Computed values

crystal	symmetry	functional	remark	energy of mixing from AgInSnTe4 and AgInSnSe4 in the I-4 structure [meV/atom]
AgInSnTeSe3	P1	optB88-vdW	doubtful: it includes the strain energy of another functional's geometry	4.023